DFT results

Ga2ZrF6 (C2/m, monoclinic) / r2SCAN+rVV10 shifted to the HSE06 gap / nc(589 nm): 1.72 / refractive index along the b axis at 589 nm: 1.91 / refractive index along the a axis at 589 nm: 2.21
Ca2BiF (P21/c) / r2SCAN+rVV10 shifted to the HSE06 gap / refractive index along the b axis at 589 nm: 3.53 / refractive index at 589 nm for light polarized at 9° to a: 3.46 / refractive index at 589 nm nearly normal to the ab plane: 3.89